Calculated properties

At the PBEsol level, tetragonal MoPdZn2 (P4/mmm) shows a lowest Γ-point phonon frequency excluding acoustic modes (imaginary reported as negative) of 102.7 cm^-1, a phonon-limited basal-plane resistivity at room temperature of 14.45 μΩ·cm, a ρ_c (phonon-limited, 300 K) of 16.00 μΩ·cm and a λ_ep of 0.492.